Calculated properties

lead tin zinc sulfide PbSn2ZnS4 (Cm), neutral vacancy on the Sn sublattice (VSn) (3-fold site), 32-atom cell, from the pure elements / AM05 (remark: doubtful: it includes the strain energy of another functional's geometry) / E_form: 1.53 eV
intermetallic Mg8In (I4/mmm), neutral B at an interstitial site (B(i)), 27-atom cell, Mg-rich / r2SCAN / E_form: 1.01 eV
CsCuS (Cmcm), neutral Cs vacancy, 36-atom cell, from the pure elements / MACE-MPA-0 (machine-learned potential) / E_form: 1.86 eV
Bi2InSe4Cl (C2/m), neutral vacancy on the Se sublattice (VSe) (next to 1 Bi and 2 In), 24-atom cell, from the pure elements / MACE-MPA-0 (machine-learned potential) (remark: doubtful: it relaxed to a cell whose proportions differ from the given one's by over 8%) / E_form: 1.23 eV
HfSSe (P3m1), neutral Hf vacancy (site 5 of 5), 45-atom cell, from the pure elements / r²SCAN+D3(BJ) / E_form: 7.90 eV
In2Ga2SSe3 (P1), neutral Se vacancy (site 4 of 6), 32-atom cell, from the pure elements / HSE06+D3(BJ) (remark: doubtful: it includes the strain energy of another functional's geometry) / E_form: 2.87 eV
Cd6S2Se3Te (P3m1), neutral Se self-interstitial (Se(i)), 48-atom cell, from the pure elements / MS-PBEl (remark: doubtful: it includes the strain energy of another functional's geometry) / E_form: 1.66 eV
CuIn5S4Se4 (P-42m), neutral Se-on-In antisite (SeIn) (next to 4 Se), 28-atom cell, from the pure elements / PBEsol / E_form: 2.51 eV
francium copper arsenide Fr3Cu3As2 (R-3m), neutral H at an interstitial site (H(i)), 32-atom cell, from the pure elements / PBEsol (remark: doubtful) / E_form: 0.98 eV
ytterbium ruthenium phosphide YbRu2P2 (I4/mmm), neutral vacancy on the Yb sublattice (VYb), 25-atom cell, from the pure elements / MACE-MPA-0 (machine-learned potential) / E_form: 3.33 eV
BaZnS2O8 (P-3), neutral vacancy on the O sublattice (VO) (4-fold site), 36-atom cell, from the pure elements / SevenNet-0 (machine-learned potential) / E_form: 2.93 eV
Al6N4PSb (Cm), neutral vacancy on the N sublattice (VN) (site 3 of 4), 24-atom cell, from the pure elements / HSE06 (remark: doubtful: it includes the strain energy of another functional's geometry) / E_form: 2.57 eV
calcium platinum antimonide CaPt5Sb (P-1), neutral Ca-on-Pt antisite (CaPt) (12-fold site), 42-atom cell, from the pure elements / HSE06 (remark: doubtful: it includes the strain energy of another functional's geometry) / E_form: -2.28 eV
intermetallic MgNbRuAl (F-43m), neutral Ru-on-Al antisite (RuAl), 32-atom cell, from the pure elements / SCAN (remark: doubtful: it includes the strain energy of another functional's geometry) / E_form: 3.83 eV
titanium palladium silicide Ti2PdSi2 (C2/m), neutral Pd-on-Ti antisite (PdTi) (site 1 of 2), 30-atom cell, from the pure elements / r²SCAN+rVV10+SOC (remark: doubtful: it includes the strain energy of another functional's geometry) / E_form: 0.93 eV
intermetallic MgIr2 (P63/mmc), neutral vacancy on the Ir sublattice (VIr) (12-fold site), 36-atom cell, Ir-rich / PBEsol / E_form: 1.28 eV
Cd4S3Se (P3m1), neutral Cd vacancy (site 2 of 4), 32-atom cell, from the pure elements / MACE-MPA-0 (machine-learned potential) / E_form: 2.52 eV
intermetallic Sc4CoZnGa2 (R-3m), neutral Co-on-Zn antisite (CoZn), 32-atom cell, from the pure elements / HSE06 (remark: doubtful: it includes the strain energy of another functional's geometry) / E_form: -0.45 eV
intermetallic Sr2Pt4PdGa3 (P-4m2), neutral vacancy on the Sr sublattice (VSr), 30-atom cell, from the pure elements / PBEsol / E_form: 3.68 eV
thallium palladium fluoride TlPdF3 (Pm-3m), neutral vacancy on the Tl sublattice (VTl), 40-atom cell, from the pure elements / HSE06 (remark: doubtful: it includes the strain energy of another functional's geometry) / E_form: 1.42 eV
β-potassium silyl (Pnma), neutral H self-interstitial (H(i)), 40-atom cell, from the pure elements / PBEsol / E_form: 0.80 eV
intermetallic Ru2RhCo3Al6 (Pm), neutral vacancy on the Co sublattice (VCo) (site 2 of 3), 36-atom cell, from the pure elements / r2SCAN / E_form: 1.40 eV
intermetallic La5Ru2Zn (Fmmm), neutral vacancy on the Ru sublattice (VRu), 32-atom cell, from the pure elements / PBEsol (remark: doubtful: it relaxed to a cell whose proportions differ from the given one's by over 8%) / E_form: 1.10 eV
tin silicide SnSi4 (Imma), neutral Si self-interstitial (Si(i)), 50-atom cell, Si-rich / LDA (remark: doubtful: it includes the strain energy of another functional's geometry) / E_form: 2.63 eV